monoclinic YScAu$_4$ (C2/m)
functional: r2SCAN meta-GGA
elastic-constant Debye temperature T$_D$: 233.7 K

rhombohedral CsK$_2$Au$_3$Bi$_2$ (R$\bar{3}$m)
functional: optPBE-vdW
elastic-constant Debye temperature T$_D$: 115.9 K